[PBE] TaNbC2 (Pmm2) (remark: doubtful: it includes the strain energy of another functional's geometry): E_f = -0.2 eV per atom
[MACE-MPA-0 (machine-learned potential)] CdCuAl4O8 (F-43m): E_f = -2.5 eV per atom
[SevenNet-l3i5 (machine-learned potential)] CuBi (P6_3/mmc): E_f = 0.1 eV per atom
[LDA] NaScZn4P4 (P2/m): E_f = -0.5 eV per atom
[PET-OMat-S (machine-learned potential)] AgCuNiSn (Pmm2) (remark: doubtful: it relaxed to a cell whose proportions differ from the given one's by over 8%): E_f = 0.0 eV per atom
[WC] GaAlBSb3 (C222_1) (remark: doubtful: it includes the strain energy of another functional's geometry): E_f = 0.1 eV per atom
[PBE] Pb2SnTiO6 (R3m) (remark: doubtful: it includes the strain energy of another functional's geometry): E_f = -1.8 eV per atom
[SevenNet-l3i5 (machine-learned potential)] ScInAl2O6 (R3): E_f = -2.7 eV per atom
[PBE] ordered Hf0.5Zr0.5S2 (Pmmn): E_f = -1.4 eV per atom
[SevenNet-0+D3(BJ) (machine-learned potential)] NaNbS3 (R3c): E_f = -1.0 eV per atom
[PET-OMat-S (machine-learned potential)] ordered Sc0.5In0.5N (P-3m1): E_f = -0.8 eV per atom
[PBE] La2HfN2S2 (P-6m2): E_f = -1.4 eV per atom